- Sn₂Pb₃S₃Te₂ (Cm): PBEsol theoretical widest band gap in the vicinity of the Fermi level 0.285 eV, theoretical energy separation between the highest filled and lowest empty states 0.285 eV
- Au₅Ta, (10-10) film, about 13 Å thick ({11-20} on the underlying hexagonal axes), with Cu for the outermost Au: r2SCAN DOS within ~0.2 eV of EF 0.605 states/eV per atom
- Mo₃Ta₄ (R-3m): HSE03 DOS within ~0.2 eV of EF 0.649 states/eV per atom
- MnCs₃O₃ (P1), neutral V(Cs) (5-fold site), 28-atom cell: TASK total spin moment per cell 1.008 μB, maximum local spin moment 3.689 μB
- Cd₄MgSe₅ (Cm): HSE06 shortest interatomic distance 2.581 Å
- Al₄CdAs₄Se (R3m), (11-20) surface plane, 8.1 Å film: N12-SX ionization energy 5.76 eV
- PtNiO₃ (R-3): SevenNet-l3i5 (machine-learned potential) (remark: not the ground state) bulk modulus K 156 GPa
- AuYO₂ (P6₃/mmc), La(Y), 1 in 8: WC substitution energy 0.71 eV